With OFR2, we obtain for a neutral Hf vacancy (site 1 of 3) in Hf3Zr4CN6 (P1) (28-atom cell) an average DOS within approximately ±0.4 eV of the Fermi level of 0.253 states/eV per atom.

Calculations on Hf2MnRh (P4/mmm, no. 123) with r2SCAN+rVV10 yield an average DOS within approximately ±0.4 eV of the Fermi level of 0.340 states/eV per atom.

With BEEF-vdW, we obtain for a neutral Np vacancy defect in Np3Se4 (I-43d, no. 220) (periodic cell with 28 atoms) an average DOS within approximately ±0.4 eV of the Fermi level of 1.698 states/eV per atom, a spin polarization P close to the Fermi level of 99.79 %, a total spin magnetic moment of the cell of 45 Bohr magnetons and a maximum spin magnetic moment on a single atom of 4.000 Bohr magnetons.

Calculations on Na substituting for Sr in SrPdAu4 (P-6m2) (1 in 6) with DFT (PBEsol) (remark: doubtful) yield an average DOS within approximately ±0.4 eV of the Fermi level of 0.236 states/eV per atom.